* β-phase Si3N4(0001) with surface group densities of 6.0 nm⁻² (NH2) and 6.0 nm⁻² (NH), reaction N-SiH(NMe2)2* + NH3 → N-SiH(NH2)(NMe2)* + HNMe2 (co-reactant's ligand exchange; following N-H* + SiH(NMe2)3 → N-SiH(NMe2)2* + HNMe2; the grafted Si is bonded to one NH of the surface), 1.50 nm² supercell: r²SCAN+rVV10 (remark: not checked against measurements) adsorption energy prior to reaction, negative for binding -0.40 eV, energy of reaction between isolated reactants and isolated products 0.13 eV, energy of the separated products relative to the separated reactants, at the best site found 0.08 eV, pre-desorption reaction energy, from separated reactants to adsorbed products -0.22 eV, desorption energy of the gaseous product 0.35 eV
* amorphous Al2O3 with 7.2 F/nm², ligand transfer F* + TiCl4 → Cl* + TiFCl3, which hands Cl to a top Al atom (originally bonded to 2 O and 2 F), 1.11 nm² supercell: RPBE//r²SCAN+rVV10 (remark: not checked against measurements; one patch of a glass that a learned potential made; the surface is metastable, as it has a lower form) pre-reaction adsorption energy, negative for a bound state 0.48 eV, E_rxn, isolated reactants to isolated products 0.04 eV, energy of the adsorbed product state with respect to the separated reactants 0.19 eV, product desorption energy -0.15 eV
* clean monoclinic HfO2(001) surface, etch step Cl2(g) → Cl (on 1 Hf and 1 O) + Cl (on 2 Hf) (Cl2 breaking its Cl-Cl bond), 1.06 nm² supercell: HSE06-D3(BJ)//r²SCAN+rVV10 (remark: not checked against measurements; the surface is metastable, as it has a lower form) pre-reaction adsorption energy, negative for a bound state -0.70 eV, reaction energy from the separated reactants to the product -2.00 eV
* H-Si(111) surface with each top Si atom singly terminated, etch step (*Si)3Si• + HCl(g) → (*Si)3SiCl + H(g) (the dangling bond taking Cl from HCl), cell area 1.15 nm²: HSE06-D3(BJ)//r²SCAN+rVV10 (remark: not checked against measurements) pre-reaction adsorption energy (negative = favorable) -0.24 eV, E(separated products) − E(separated reactants) 0.25 eV, energy change on forming the adsorbed products from the separated reactants 0.25 eV, desorption energy of the gas-phase product 0.00 eV
* Ge(100)-(2×1):H, one H per surface dimer atom, reaction Ge-H* + SiH3(NiPr2) → Ge-SiH3* + HNiPr2 (ligand exchange on a hydrogen-ended surface), 1.28 nm² supercell: HSE06-D3(BJ)//r²SCAN+rVV10 (remark: not checked against measurements) adsorption energy prior to reaction, negative for binding -0.60 eV, energy of reaction between isolated reactants and isolated products -0.31 eV, pre-desorption reaction energy, from separated reactants to adsorbed products -0.63 eV, desorption energy of the gaseous product 0.32 eV
* clean InP(110), etch step NF3(g) → F (on 1 In) + NF2 (on 1 P) (NF3 breaking its N-F bond), 1.47 nm² supercell: r²SCAN+rVV10 (remark: not checked against measurements) pre-reaction adsorption energy, negative for a bound state -0.27 eV, reaction energy from the separated reactants to the product -2.16 eV
* Si0.5Ge0.5(100)-(2×1), with one H on each dimer atom, etch step (*Ge)2SiF2 + HF(g) → (*Ge)SiF3 + *GeH (HF breaking the Si-Ge back bond; once the site has reacted with 1 HF), at a site where one Si atom starts bonded to F at 1.60, F at 1.60, Ge at 2.37, Ge at 2.37 Å, 1.22 nm² cell: rev-vdW-DF2//r²SCAN+rVV10 (remark: not checked against measurements; one random arrangement of the alloy) pre-reaction adsorption energy, negative for a bound state -0.24 eV, reaction energy from the separated reactants to the product -0.97 eV
* α-cristobalite SiO2(101) with 4.9 single silanols per nm², reaction O-WF5* + GeH4 → O-WHF4* + GeH3F (ligand swap with a co-reactant; following O-H* + WF6 → O-WF5* + HF; the grafted W is bonded to one O of the surface), 1.63 nm² cell: ωB97M-V//r²SCAN+rVV10 (remark: not checked against measurements) adsorption energy prior to reaction, negative for binding -0.29 eV, energy of reaction between isolated reactants and isolated products 1.15 eV, energy of the separated products relative to the separated reactants, at the best site found 0.99 eV, pre-desorption reaction energy, from separated reactants to adsorbed products 0.35 eV, desorption energy of the gaseous product 0.80 eV
* In2O3(111) (bixbyite, fluorinated, 3.4 bridging F/nm²), etch step *InF2 + HF(g) → *InF2-F + H (on 1 O) (HF splitting its H-F bond), cell area 1.78 nm²: HSE06-D3(BJ)//r²SCAN+rVV10 (remark: not checked against measurements) pre-reaction adsorption energy (negative = favorable) -1.07 eV, reaction energy from separated reactants to product -1.02 eV
* clean Si(001)-2x1, one subsurface P just under the site, reaction PH3(g) → PH2* + H* (dissociative adsorption) at the two atoms of one dimer (bare Si and bare Si), 2.36 nm² supercell: r²SCAN+rVV10 (remark: not checked against measurements; the adsorbed state is at another site) adsorption energy prior to reaction, negative for binding -1.29 eV
* clean GaP(110), reaction AsH3(g) → AsH2* + H* (dissociative adsorption; AsH2 goes to the Ga atom and H to the P atom) at two bonded surface atoms (bare Ga and bare P), 1.25 nm² cell: r²SCAN+rVV10 (remark: not checked against measurements) adsorption energy prior to reaction (negative values indicate binding) -0.72 eV, reaction energy relative to the separated reactants -1.03 eV
* clean GaAs(001)-β2(2×4), reaction PH3(g) → PH2* + H* (dissociative adsorption) at the two atoms of one dimer (bare As and bare As), the dimer is a top one, 2.55 nm² cell: r²SCAN+rVV10 (remark: not checked against measurements) adsorption energy prior to reaction, negative for binding -0.81 eV, reaction energy relative to the separated reactants 0.23 eV
* 4H-SiC(11-20) that is otherwise covered with H, reaction SiHCl3(g) → SiHCl2* + Cl* (dissociative adsorption; SiHCl2 goes to the C atom and Cl to the Si atom) at two bonded surface atoms (bare Si and bare C), 1.07 nm² supercell: HSE06-D3(BJ)//r²SCAN+rVV10 (remark: not checked against measurements) adsorption energy prior to reaction, negative for binding -0.71 eV, reaction energy relative to the separated reactants -2.81 eV
* hydroxylated anatase TiO2(001), OH_t density = 4.7 nm⁻² (t = terminal), reaction O-Ti(OiPr)3* + O3 → O-Ti(OiPr)2(OCMe2-OOOH)* (oxidant's insertion; following O-H* + Ti(OiPr)4 → O-Ti(OiPr)3* + iPrOH; the grafted Ti is bonded to one O and one OH of the surface), 1.28 nm² supercell: rev-vdW-DF2//r²SCAN+rVV10 (remark: not checked against measurements) adsorption energy prior to reaction, negative for binding -0.32 eV, reaction energy relative to the separated reactants -2.31 eV
* H-covered Si0.75Ge0.25(001)-2×1, coherently strained to Si (−1.0% in-plane strain), reaction Si2H6(g) + H* → SiH3* + SiH4(g) (exchange with a surface group; the molecule's Si atom gives one of its own H atoms to the leaving group, and takes the surface's) at a surface Si atom, 2.36 nm² supercell: RPBE//r²SCAN+rVV10 (remark: not checked against measurements; one random arrangement of the alloy) adsorption energy prior to reaction, negative for binding 0.39 eV, energy of reaction between isolated reactants and isolated products -0.11 eV, pre-desorption reaction energy, from separated reactants to adsorbed products 0.02 eV, desorption energy of the gaseous product -0.13 eV
* 5-fold site on the ScF3(100) surface, ligand transfer F* + Si(CH3)4 → CH3* + SiF(CH3)3, which hands CH3 to a top Sc atom (originally bonded to 5 F), 1.62 nm² supercell: HSE06-D3(BJ)//r²SCAN+rVV10 (remark: not checked against measurements) pre-reaction adsorption energy, negative for a bound state -0.87 eV, energy of the adsorbed product state with respect to the separated reactants 0.11 eV, energy change of reaction at infinite separation of reactants and products, using the lowest-energy form of the surface found 1.37 eV
* hydroxylated hexagonal La2O3(0001), with 10.0 OH per nm², reaction O-H* + HfCl4 → O-HfCl3* + HCl (first ligand exchange), 1.20 nm² cell: rev-vdW-DF2//r²SCAN+rVV10 (remark: not checked against measurements; other bonds change too) adsorption energy prior to reaction, negative for binding -3.45 eV, energy of reaction between isolated reactants and isolated products -1.83 eV, pre-desorption reaction energy, from separated reactants to adsorbed products -2.52 eV, desorption energy of the gaseous product 0.69 eV
* CaF2(111) slab, ligand transfer F* + AlCl(CH3)2 → Cl* + AlF(CH3)2, which hands Cl to a top Ca atom (originally bonded to 7 F), 1.52 nm² supercell: HSE06-D3(BJ)//r²SCAN+rVV10 (remark: not checked against measurements) pre-reaction adsorption energy, negative for a bound state -1.92 eV, E_rxn, isolated reactants to isolated products -0.47 eV, energy of the adsorbed product state with respect to the separated reactants -2.41 eV, product desorption energy 1.93 eV